DFT results

Calculations on CaZrGe2O7 (#5) with DFT (r2SCAN) yield a me* of 0.53 m0.